Computed values

## LaYGaAl [F-43m]
PET-OMAD-S (machine-learned potential) results
mean atomic volume: 24.0 Å³ per atom

## VFeSb [P6_3/mmc]
PBEsol results
a: 4.337 angstrom
cell parameter along the c axis: 5.197 angstrom
D_calc: 8.965 g/cm^3
mean nearest-neighbour distance: 2.536 angstrom
minimum first-shell distance around Sb: 2.504 angstrom
maximum distance from Sb to its first-shell neighbors: 2.821 angstrom

## CoNiGeSi [Pmc2_1]
r2SCAN+rVV10 results
mean atomic volume: 12.3 Å³ per atom

## CsRbNaIrCl6 [F-43m]
PBEsol results
hole eff. mass (directional harmonic avg.): 2.351 m_0
modulus of rigidity (Hill average): 12.51 GPa
E_Hill: 32.00 GPa
maximum phonon frequency at Γ (simulation cell): 340.7 cm^-1
Poisson's ratio ν_H in the Hill approximation: 0.279
v_L (polycrystal): 3.151 km s⁻¹